1. WMo3Te8 (tungsten molybdenum telluride) (#187): rVV10 bulk modulus 40 GPa